{"formula": "CaTiO3 (perovskite, 8 f.u.) with Ti-for-Ca substitution (×1) and Ca vacancy (×1)", "case": "lowest arrangement found, stress-free, space group Pmm2, pseudocubic axes a ≤ b ≤ c", "xc": "r²SCAN+rVV10", "remark": "not checked against measurements; the cell is polar, so this may be a frozen ferroelectric's response; includes local shifts around the defects", "ionic contribution to the polarization based on formal charges [μC/cm²]": 40.7}
{"formula": "S substituting for Al at the Σ5 (310)[001] symmetric tilt grain boundary in L12 Al3Sc", "case": "solute coverage 0.95 atoms/nm²", "xc": "DFT (PBEsol)", "remark": "not checked against measurements", "most-stable-site segregation energy, bulk Al3Sc same-site reference, negative when bound [eV]": -1.78}
{"formula": "wurtzite ZnO", "sg": "P63mc", "case": "N on O's site next to a vacancy of O, charge +2, spin 1/2, about Cs symmetry, nucleus: O with 4 Zn at 1.94 to 1.97 Å, 3.29 Å from the atom with the most spin, mean of 2 alike", "xc": "HSE06 hybrid DFT", "¹⁷O principal hyperfine coupling constant (smallest in magnitude) [MHz]": 1.66, "¹⁷O principal hyperfine coupling constant (middle by magnitude) [MHz]": 1.91, "oxygen-17 hyperfine interaction tensor eigenvalue farthest from zero [MHz]": -4.63, "core correction A_1c to the ¹⁷O Fermi-contact hyperfine coupling [MHz]": 1.50}
{"formula": "SiO2 layer on the 4H-SiC(1-100) surface", "case": "C atom (bonded to 1 O at 1.53 Å and 3 Si at 1.89 to 1.92 Å; 2.2 Å from the defect's centre; 1.1 Å into the 4H-SiC from the interface) at interstitial H (charge +1; 0.5 Å into the amorphous SiO2 from the interface) in a stack", "xc": "HSE06 hybrid DFT", "remark": "one small model of the interface", "ground-state IAO charge of C [e]": -0.60}
{"formula": "vacuum-separated Hf0.5Zr0.5O2 (001) slab containing 6 cation planes and constructed from the non-centrosymmetric orthorhombic structure (space group Pca2_1)", "case": "polar axis c, Hf and Zr in alternate planes, 1×2 cell, with 2 × (OH⁻ added on the positive face and H⁺ added on the negative face), doped with 2 Gd for Hf and 1 O vacancy per 53 Å² cell, dopants in the outermost cation layer at the polarization's positive face", "xc": "r²SCAN on r²SCAN+rVV10 geometries", "remark": "not checked against measurements; includes a lasting rearrangement of the host", "dopant formation energy with bixbyite Gd2O3 as source and monoclinic HfO2 as sink [eV per Gd]": -0.372}
{"formula": "gaseous SiF(NH2)2", "case": "name: diamidofluorosilicon", "xc": "ωB97M-V//ωB97X-D3(BJ)", "cation relaxation energy (E_relaxed − E_neutral geometry) [eV]": -1.70, "anion energy change on optimisation from the neutral molecule's geometry [eV]": -0.63}
{"formula": "reaction Rh(cod)(Cp)* → Rh(cod)* + (Cp)* on Rh(111)", "case": "cod: 1,5-cyclooctadiene", "xc": "r²SCAN+rVV10//rev-vdW-DF2", "remark": "this method puts whole depositions too far uphill; the slab's lower magnetic state isn't used", "energy change of the surface reaction, each species adsorbed on its own [eV]": -2.19}
{"formula": "scission of CNH2* into CNH* and H* on the (011) face of PtSi terminated by Si (axes b < a < c)", "xc": "rev-vdW-DF2", "TS N···H distance (bond cleavage) [Å]": 1.38, "transition-state imaginary-mode wavenumber with immobile slab atoms, sign dropped [cm⁻¹]": 1037, "transition-state net Bader charge of the adsorbate [e]": -0.65, "zero-point energy contribution to the forward activation barrier [eV]": -0.22}
{"formula": "iron", "sg": "Im-3m, #229", "case": "(110) cleavage through a layer of substitutional Pd on Fe sites, palladium sheet concentration 4.55/nm², equivalent to 1 in every 4 primitive planar cells, neutral supercell, split at an interlayer distance of 1.97 Å", "xc": "DFT (PBEsol)", "traction at a rigid opening displacement of 2.2 Å [GPa]": 6.46}
{"formula": "dried amorphous SiO2, with strained, exposed Si and 1.4 free OH per nm²", "case": "Si atom (in C3H9Si; bonded to 3 C, and to O of the surface) of the adsorbed product of the step O-H* + SiMe3(NMe2) → O-SiMe3* + HNMe2, coverage 0.69 per nm²", "xc": "r²SCAN+rVV10", "remark": "one small patch, and a learned potential made the glass; the surface is metastable, as it has a lower form; the product may have lower forms", "bond distance R(Si–C) [Å]": 1.86, "bond length between adsorbate Si and surface O [Å]": 1.65, "z coordinate relative to the highest non-hydrogen atom of the slab without adsorbate [Å]": 0.8}
{"formula": "a-Si3N4 surface bearing 4.3 NH2 groups and 4.3 NH groups per nm²", "case": "reaction N-H* + Ru(EtCp)2 → N-Ru(EtCp)* + EtCpH (Ru(EtCp)2 = bis(ethylcyclopentadienyl)ruthenium) at a full inhibitor layer of dichlorodimethylsilane (bound by SiMe2Cl2 + H* → SiC2H6Cl* + HCl; 2.6 per nm²), cell footprint 1.16 nm²", "xc": "rev-vdW-DF2//r²SCAN+rVV10", "remark": "not checked against measurements; a higher saddle may lie on the way; an unconfirmed saddle; its edge-sharing tetrahedra may be unusually reactive; one patch of a glass that a learned potential made; the slab has a lower form", "E_TS relative to the separated reactants [eV]": 3.41, "E_a from the adsorbed state [eV]": 4.16, "ΔE_TS, inhibited minus uninhibited surface, each at its best site [eV]": 1.78}
{"formula": "model native oxide of W: a-WO3, 4.1 OH nm⁻²", "case": "reaction Mo(NtBu)2(NMe2)2 → Mo(NtBu)2(NMe2)* + NMe2* (Mo(NtBu)2(NMe2)2 = bis(tert-butylimido)bis(dimethylamido)molybdenum), cell footprint 1.46 nm²", "xc": "optB88-vdW//r²SCAN+rVV10", "remark": "not checked against measurements; one patch of a glass that a learned potential made", "reaction energy to the adsorbed products, relative to the separated reactants [eV]": -1.64}
{"formula": "Cl adsorbed on clean Al(100), coverage 12.6 nm⁻²", "case": "reaction HCl(g) → Cl(surface) + 1/2 H2(g), simulation cell with a 1.27 nm² cross-section parallel to the surface", "xc": "rev-vdW-DF2//r²SCAN+rVV10", "remark": "r2SCAN+rVV10 missed its lab check; a rebuilt layer, which a real surface needn't reach", "coverage-averaged reaction energy, 0 → this coverage [eV]": -1.37}
{"formula": "gaseous HfCp2(OMe)2", "case": "name: bis(cyclopentadienyl)dimethoxohafnium", "xc": "ωB97M-V//ωB97X-D3(BJ)", "cation relaxation energy (E_relaxed − E_neutral geometry) [eV]": -0.50}
{"formula": "gas-phase reaction SiH2(NEt2)2 + NH3 → SiH2(NH2)(NEt2) + HNEt2", "xc": "CCSD(T)//PBE0-D3(BJ)", "remark": "not checked against measurements; the barrier from the reactants' complex may be much higher", "enthalpy of activation, ΔH‡, at T = 298 K for a single step, with separated reactants as the zero of enthalpy [kJ/mol]": 115.0}
{"formula": "CrSi2-type niobium digermanide", "case": "cell and coordinates from the r²SCAN meta-GGA", "xc": "r2SCAN meta-GGA", "average carrier speed at the Fermi level [×10⁵ m/s]": 4.26}